1. Ag<sub>8</sub>MgZn<sub>15</sub>Ga<sub>8</sub>S<sub>32</sub> (space group I-4): r2SCANh cell volume per atom 20.6 Å³/atom
2. LaGaOS<sub>2</sub> (space group Pbcm): r²SCAN crystal density 5.16 g/cm3, formation energy with respect to competing phases 13 meV/atom, cohesive energy 5.26 eV atom⁻¹
3. Y<sub>3</sub>In<sub>5</sub> (space group Cmcm): r²SCAN ΔE<sub>f</sub> -0.62 eV atom⁻¹
4. Zr<sub>2</sub>FeSi<sub>2</sub> (space group C2/m): r²SCAN compression modulus 146 GPa
5. Ca4GaNbO8 (space group P21/c): HSE06 theoretical lowest direct bandgap 4.97 eV
6. Tl2MgSe2 (space group R-3m): HSE06 theoretical E<sub>gap</sub> 0.55 eV
7. CsSmCdTe3 (space group Cmcm), (001) surface: HSE06, as a correction to r2SCAN+rVV10 (remark: 4f levels left out) ionization energy (HSE06) 4.62 eV, HSE06 electron affinity 2.62 eV
8. W2N3 (space group Cm), (11-2) surface: r2SCAN+rVV10 surface energy σ 2.65 J/m2